First-principles data

[r²SCAN] HfPd3 (Pm-3m, no. 221): lightness (L*) = 82, color coordinate a* = -3, CIE 1976 b* coordinate = -3, metric chroma C*_ab = 4
[r²SCAN] Ba2Pd4ZnSb3 (P-4m2, no. 115): Ba 5p electron count per atom (filled states) = 6.0, barycentre of the filled part of the Ba 5p band referenced to the Fermi energy = -13.42 eV, Pd 4d electron count per atom (filled states) = 9.4, barycentre of the filled part of the Pd 4d band referenced to the Fermi energy = -3.10 eV, Zn 3d electron count per atom (filled states) = 10, barycentre of the filled part of the Zn 3d band referenced to the Fermi energy = -7.44 eV
[r²SCAN shifted to the HSE06 gap] Li3InH6 (P21/c, no. 14): real part of the refractive index for E ∥ b at 589 nm = 2.05, RI at 589 nm (vibration direction 27° from a) = 2.11, refractive index (589 nm, 61° from c) = 2.12
[r²SCAN] Fe4Au (I4/m): ħω_p = 6.25 eV, root mean square (RMS) electron velocity on the Fermi surface = 5.61 ×10⁵ m/s, resistivity–mean free path product (ρλ) = 9.51 ×10⁻¹⁶ Ω m², lowest Drude plasma frequency = 6.25 eV, ω_p,max = 6.26 eV, ρλ along the most favorable axis = 8.78 ×10⁻¹⁶ Ω m²
[HSE] SrPb4S5 (Immm, no. 71): calculated bandgap = 1.45 eV
[r²SCAN] Ba2Au3Al4Ge (P-4m2, no. 115): heat of formation = -0.59 eV/atom
[r²SCAN] CsLiRuF6 (P312, no. 149): heat of formation = -2.56 eV/atom
[r²SCAN] RhPd6Pt5 (Immm): average volume per atom = 15.0 Å³ per atom